DFT results

At the DFT (PBE) level, the (100) surface of Pt3Au2Cu (space group C2/m) (8.5 Å film) (remark: doubtful) shows a density of states within about 0.2 eV of the Fermi level of 0.652 states/eV per atom.

At the LDA+U level, the (0001) surface of hexagonal Gd2O3 (space group P-3m1) (5.8 Å film) shows a largest spin moment on one atom of 6.861 μB.

At the HSE06 hybrid DFT level, OsSbS (space group P21/c, #14) shows a calculated smallest direct gap of 2.139 eV. When it is measured, the band gap is 1.2 eV (thermal gap, from data above 700 K, resistivity vs temperature).

At the DFT (PBE) level, a Ga-for-Al substitution (6-fold site) in theta-alumina (substitution level 1/12) shows a substitution energy of 3.1 eV.

According to MACE-MPA-0 (machine-learned potential), a neutral O vacancy defect (4-fold site) in monoclinic LiYO2 (space group P21/c, #14) (32-atom supercell, referenced to the pure elements) has a defect formation energy of 6.5 eV.

According to PBE+D3(BJ), In substituting for Mo (site 1 of 2) in MoSSe (space group P-1) (1 in 8) has a substitution energy of 5.0 eV.

At the DFT-LDA level, dicesium trisulfide (space group Cmc21, #36) shows a calculated band gap of 1.1 eV.

At the PBE+D3(BJ) level, a sheet of Zr3S4Se2 (space group C2/m) (1 layer) shows a cleavage energy of 0.4 J/m2.